First-principles data

compound; space group; system; theory; remark; result
ThRhP; P63/mmc; (10-12) surface; r²SCAN; on (10−12), nearest to Rh; EFS(CH4 dissociation, adjacent fragments, r²SCAN) -0.46 eV
LiBiCdCl6; P312, trigonal; -; r²SCAN+rVV10; -; "ρ 4.11 g cm⁻³; energy relative to competing phases 23 meV atom⁻¹; cohesive energy (E_coh) 2.96 eV atom⁻¹"